Calculated properties

MgHg2MnTe4 (space group P-4m2) by HISS → theoretical band gap 1.3 eV
Pb3SeTe2 (space group Immm, #71) by HSE06 hybrid DFT → theoretical band gap 1.0 eV
intermetallic TiV5(100) surface (space group Cmmm, #65), 8.6 Å film by HSEsol → theoretical band gap 0.0 eV
intermetallic Y5Pt4 (space group C2/m, #12) by SG4 → theoretical band gap 0.0 eV